hydroxylated m-HfO2 (-111) with 2.3/nm² terminal OH and 2.3/nm² bridging OH, subsequently modified by replacing OH with F (3.1/nm²), recoil ejection of F from the surface, kick along the outward normal to the F atom, which has 2 F-Hf bonds to the surface and lies 1.11 Å below the highest atom, 1.31 nm² cell at 0 K
functional: r2SCAN
mean d_F-Hf to the surface prior to the kick: 2.11 Å
pre-kick Bader charge of the kicked F: -0.74 e
pre-recoil average Bader net charge of the hafnium atoms bonded to it: 2.67 e